Calculated properties

When a Zn atom (bonded to 5 O; 3.92 Å from the defect) at an O vacancy with one H 2.7 Å away (charge -1; as H on metal; the missing O was bonded to 1 In and 3 Zn; the metals nearest to the vacant site are In at 1.4 Å, Zn at 2.2 Å, Zn at 2.4 Å, Zn at 3.0 Å and In at 3.2 Å) in a-InGaZnO4 is calculated with LAK on r2SCAN geometries (remark: such values missed their lab check; a learned potential made the glass; metals trap two of the electrons, and in HSE06 such forms are almost never as stable as charge +1; includes a lasting rearrangement of the glass), the ⁶⁷Zn quadrupole coupling C_Q (eQV_zz/h) is 26.5 MHz. We ran HSE06 on the Ga_{Al}–Hf_{Al} complex in α-Al2O3 (No. 167) (lowest formation energy configuration for each q) (remark: not checked against measurements) and found that its ΔV_rel (q = -1, EF = EV) is 21.8 Å^3, its relaxation volume in charge state -1 with the Fermi level at the conduction band minimum is 13.6 Å^3, its change in formation energy per unit tensile biaxial strain in the (001) plane for charge state -1 with the Fermi level at the valence band maximum is -714 meV/% and its dE^f/dε under [100] uniaxial tension, charge state -1, EF = EV is -250 meV/%. When a Ga atom (bonded to 6 O; 3.11 Å from the defect) at an O vacancy with one H 3.6 Å away (charge -1; as H on metal; the missing O was bonded to 1 In and 2 Ga; the metals nearest to the vacant site are In at 1.5 Å, Ga at 1.7 Å, In at 2.5 Å, Ga at 3.0 Å and Ga at 3.3 Å) in amorphous InGaO_x (In/Ga = 1/2) is calculated with LAK on r2SCAN geometries (remark: such values missed their lab check; a learned potential made the glass; metals trap two of the electrons, and in HSE06 such forms are almost never as stable as charge +1), the ⁷¹Ga quadrupole coupling constant (C_Q) is 18.8 MHz. When interstitial-type H defect near the interface of an orthorhombic Hf0.5Zr0.5O2(100) layer on non-crystalline Al2O3 (host a-Al2O3, depth from interface 1: 3.6 Å, bonded neighbors: 1 O at q = +1, 2 Al at q = -1) is calculated with HISS (remark: one site in one model; shallow levels aren't counted; includes a wider rearrangement of the stack), the most stable charge state for EF at the valence band maximum of orthorhombic Hf0.5Zr0.5O2 is 1 e and the favored charge state at EF = EC of orthorhombic Hf0.5Zr0.5O2 is -1 e. When an As_{O} center in monoclinic ZrO2 (No. 14) (3-fold Zr-coordinated O site, mean distance 2.09 Å, total magnetic moment 1 μB for q = +6 and 0 μB for q = +5, metastable configuration for q = +6) is calculated with HISS (remark: it has rearranged away from the named sites; one charge is never the lowest (negative U); an unsure charge correction), the total mass-weighted distortion ΔQ (+6/+5) is 2.46 amu^½ Å and the maximum atomic displacement between charge states +6 and +5 is 0.18 angstrom. When the gas-phase dissociative ionization e⁻ + PdH(hfac) → Pd(hfac) + H⁺ + 2 e⁻ (hfac: hexafluoroacetylacetonato) is calculated with B2GP-PLYP-D3(BJ)//ωB97X-D3(BJ) (remark: not checked against measurements), the 0 K thermochemical threshold energy is 15.69 eV. When an O vacancy–N complex near the amorphous Al2O3/bixbyite In2O3(001) interface (at a depth of 5.2 Å in amorphous Al2O3 from interface 1) is calculated with r2SCAN (remark: one site in one model; the passivant doesn't stay bonded at the defect; includes a wider rearrangement of the stack; its depth differs with its charge; the same calculation in HSE06 missed its lab check), the ε(+5/+4) above EV of bixbyite In2O3 is 0.68 eV. We ran r2SCAN+rVV10 on the band of the bend of OH bonded to Ru and Si (mixed with the rock of CH3 bonded to C; one mode per cell) at the reacting site after the step O-H* + Ru(EtCp)(dmpd) → O-Ru(dmpd)* + EtCpH (dmpd = 2,4-dimethylpentadienyl) on α-cristobalite SiO2(101) with 4.9 single silanols per nm² (1.6 nm² cell) (remark: not checked against measurements; the product may have lower forms) and found that its out-of-plane IR intensity per cell is 0.1 km/mol. We ran r2SCAN+rVV10//rev-vdW-DF2 on atomic I adsorbed on Ni-terminated δ-Ni2Si(100) (axes b < a < c) precovered with 5.7 I per nm² (A = 1.05 nm²) (remark: the same calculation in rev-vdW-DF2 missed its lab check on clean surfaces) and found that its adsorption energy E_ads (negative = bound) is -2.50 eV and its change in adsorption energy relative to the clean surface (positive = weaker binding) is 0.74 eV. We ran r2SCAN + T-matrix on a Br_{O} center in monoclinic Ga2O3 (3-fold O site, two of its bonds to octahedral Ga, q = +1) (remark: not checked against measurements; the defect's scattering is probably a little low; a charged defect's resonance can depend on the cell's size) and found that its ν_res, lowest resonant scattering frequency of phonons, sharp or broad, from phase shifts is 2.5 THz. We ran TASK on H-decorated O vacancy near the interface of amorphous ZrO2 on amorphous Al2O3 (at a depth of 0.6 Å in amorphous ZrO2 from interface 1) (remark: one site in one model; the passivant doesn't stay bonded at the defect; a nearby site is lower; a lower state of another sort isn't counted; includes a wider rearrangement of the stack; its depth differs with its charge; the same calculation in HSE06 missed its lab check) and found that its Fermi level above the amorphous ZrO2 VBM at which charge states +3 and +1 have equal formation energy is 2.26 eV. We ran r2SCAN ΔSCF on r2SCAN+rVV10 geometries on a C atom (in C6H19HfN3; bonded to 3 H and N; C-N 1.46 Å; one of 4 alike) of reacted Hf(NMe2)4 (split into C6H19HfN3 (with H from the slab, on Hf and O) and C2H7N (with H from the slab, with no bond to the surface)) on hydroxylated monoclinic HfO2(-111), with 2.3 terminal OH, 2.3 bridging OH and 2.3 H2O per nm² (coverage 0.76 per nm²) (remark: not checked against measurements; other products may be lower) and found that its carbon 1s core-electron binding-energy shift relative to C bonded to 3 H and N in gaseous Hf(NMe2)4, averaged over 8 such atoms is -1.00 eV, its initial-state part of the C 1s shift relative to C bonded to 3 H and N in gaseous Hf(NMe2)4, a mean over 8 such atoms is 0.25 eV and its screening contribution to the C 1s CLS relative to gas-phase TDMAHf (C bonded to 3 H and N, averaged over 8 such atoms) is -1.25 eV. We ran r2SCAN on r2SCAN+rVV10 geometries on 2H-MoTe2 (space group P63/mmc) with Sn replacing 4.17% of the Mo atoms (5.4×10²⁰ cm⁻³) (bulk layered material, ordered neutral dopants, lattice constants fixed at pristine r2SCAN+rVV10 values, SOC neglected) (remark: not checked against measurements) and found that its change in energy on doping of the lowest component of the split majority-spin conduction band edge is -0.307 eV, its spectral weight of the lowest sublevel of the split conduction band edge (majority spin) is 12 %, its ΔE on doping (2nd-lowest sublevel of the split CB edge, majority spin) is -0.107 eV, its majority-spin spectral weight of the second-lowest level of the split bottom of the conduction band is 13 %, its shift on doping of the third-lowest level of the split conduction band edge (majority spin) is -0.033 eV and its spectral weight of level 3 (third-lowest in energy) of the split conduction band edge, majority spin is 36 %. We ran HISS on an Au_{Al} center in AlN (net spin moment: 3 μB for charge +1, 2 μB for charge 0) (remark: such values missed their lab check) and found that its reorganization energy in charge state +1, from the optimized geometry of charge state 0 is 0.58 eV, its Huang–Rhys factor on the q = +1 potential energy surface, starting from the q = 0 structure is 17, its effective vibrational energy ħΩ of the charge +1 state along the +1/0 configuration coordinate is 25 meV, its reorganization energy in charge state 0, from the optimized geometry of charge state +1 is 0.56 eV, its Huang–Rhys factor on the q = 0 potential energy surface, starting from the q = +1 structure is 16 and its effective vibrational energy ħΩ of the charge 0 state along the +1/0 configuration coordinate is 25 meV. We ran CCSD(T)//ωB97X-D3(BJ) on the gas-phase dissociative ionization e⁻ + NiCp(OH) → Ni(OH) + Cp⁺ + 2 e⁻ (remark: not checked against measurements; spin-contaminated) and found that its 0 K thermochemical threshold energy is 12.31 eV. When the gas-phase TiHCl3 + SiH4 ligand-exchange product complex before dissociation into TiH2Cl2 and SiH3Cl (spin multiplicity 1) is calculated with ωB97X-D3(BJ), the r_Si–Cl (bond formed during the reaction) is 2.11 angstrom and the Si-Cl Mayer bond order (bond formed by the reaction) is 0.91.